Calculated properties

compound, case, method, remark, initial-state mean Bader charge of the surface oxygen atoms that go on to bond 1 added H [e], "average Bader charge on surface O atoms with 1 added H, after surface modification [e]", "mean O–Hf back-bond length before modification, for back bonds that stay intact, surface O bonded to 1 of the added H [Å]", ⟨d(O–Hf)⟩ of the intact back bonds after modification for surface O bonded to 1 of the added H atoms [Å]
"initially bare monoclinic HfO2(-111), after adsorbing 6.9 HF per nm²", 1.31 nm² cell, r2SCAN+rVV10, "a rebuilt layer, which a real surface needn't reach", -1.39, -1.33, 2.196, 2.268